compound, symmetry, functional, real part of the dielectric function at 633 nm, imaginary part of the dielectric constant at a wavelength of 633 nm
Ti3NbN4, #221, r²SCAN, -13, 2.7